First-principles data

| Formula | Symmetry | Case | Theory | Remark | Result |
|---|---|---|---|---|---|
| N<sub>4</sub>TiVW<sub>2</sub> | Amm2 | - | AM05 | - | cell volume per atom 9.4 Å³ per atom |
| AsF<sub>5</sub>ORb<sub>2</sub> | I4mm | -0.5% (110) biaxial strain | r²SCAN | - | cell volume per atom 17.3 Å³ per atom |
| MgNi2Al | Fm-3m | - | PBEsol | - | electronic mean free path ℓ at 300 K 19.54 nm |
| ilmenite-type ZnGeO3 | R-3 | - | r²SCAN | - | cell volume per atom 9.9 Å³ per atom |
| Al<sub>3</sub>InMg<sub>2</sub>Se<sub>8</sub> | R-3m | - | r2SCAN+D3(BJ) | doubtful | hole effective mass (harmonic mean over directions) 1.162 m0 |
| Al<sub>7</sub>In | Fm-3m | - | SOGGA | - | cell volume per atom 17.2 Å³ per atom |
| Ba<sub>2</sub>CuLiP<sub>2</sub> | P-6m2 | - | HSE06 | - | calculated E<sub>g</sub> 1.03 eV |
| BaInNi | P6<sub>3</sub>/mmc | - | N12 | - | density of states N(E) averaged over approximately E<sub>F</sub> ± 0.2 eV 0.778 states/eV per atom |